Calculated properties

HSE06 on r²SCAN geometries gives a Ga atom (bonded to 4 O; 3.23 Å from the defect) at interstitial H (charge -1; as a hydroxyl; nearest metals Ga at 2.4 Å, Ga at 2.5 Å, Ga at 2.8 Å, Ga at 3.0 Å and Ga at 3.2 Å) in gallium zinc oxide (amorphous, 5 Ga per 1 Zn) (remark: such values missed their lab check; a learned potential made the glass; metals trap two of the electrons; includes a lasting rearrangement of the glass) a gallium-71 quadrupolar coupling C_Q of -13.9 MHz.